DFT results

* otherwise clean Si(001)-2×1, strained by −3.0% in its plane, reaction PH2* → PH* + H* (decomposition of an adsorbed fragment; the group's H moves to a surface Si atom that is two bonds from its site, and its P atom bonds to a surface Si atom that is two bonds from its site) at the two atoms of one dimer (Si-PH2 and Si-H), 2.22 nm² cell: transition-state theory on rev-vdW-DF2//r²SCAN+rVV10 (remark: r2SCAN+rVV10 missed its lab check on barriers; a bare dimer is flat rather than buckled in some state) decadic logarithm of the kinetic constant for passing over the barrier, k in s⁻¹, at 400 °C 5.9, decadic logarithm of the kinetic constant for passing over the barrier, k in s⁻¹, at 600 °C 7.5, decadic logarithm of the kinetic constant for passing over the barrier, k in s⁻¹, at 800 °C 8.4, decadic logarithm of the kinetic constant for passing over the barrier, k in s⁻¹, at 1000 °C 9.1